Calculated properties

* bixbyite indium sesquioxide, (V(In)–Mo(In)) defect complex, charge +1, spin 1/2, on the In site with 6 O at a mean 2.18 Å and the In site with 6 O at a mean 2.19 Å, about C1 symmetry, nucleus: In with 6 O at 2.13 to 2.22 Å, 4.16 Å from the atom with the most spin: PBEsol on HSE06 geometries (remark: this charge is never the stable one; the isotropic part lacks core polarization) isotropic ¹¹⁵In hyperfine coupling a -28.0 MHz, axial ¹¹⁵In hyperfine coupling b (A∥ = a + 2b) 1.25 MHz